Computed values

At the hybrid DFT (HSE06) level, a Sc–Sc defect pair (Sc_Mg–Sc_Mg) in rock-salt magnesium oxide (charge +1, spin 1/2, about D2h symmetry) shows a net spin on all the Mg atoms of 0.04 electrons, a net spin on all the O atoms of 0.18 electrons and a net spin on all the Sc atoms of 0.79 electrons.